First-principles data

Ag₇Al₃ (C2/m), (111̄) surface plane; r²SCAN; surface energy σ: 1.1 J/m²
In₃Ni₂ (P3̄m1), (022̄1) surface plane, treated as non-magnetic; r²SCAN; surface energy σ: 1.2 J/m²
Lu₂MnS₄ (Fd3̄m), (100) surface plane; r²SCAN (remark: may be polar); surface energy σ: 0.8 J/m²
YMgAu (P-62m), (21-31) surface; r²SCAN; surface energy σ: 1.2 J/m²
La₄Pb₃ (I4̄3d), (411) surface plane; r²SCAN; surface energy σ: 0.9 J/m²
Ca₇Sc₁₆Se₃₂Sn (C2/m), (001) surface plane; r²SCAN (remark: may be polar); surface energy σ: 0.6 J/m²
Ag₂Th (P6/mmm), (101̄2) surface plane; r2SCAN+rVV10; surface energy σ: 1.5 J/m²
Ba2Sb2O7 (Imma), (110) surface; r²SCAN (remark: may be polar); surface energy σ: 1.1 J/m²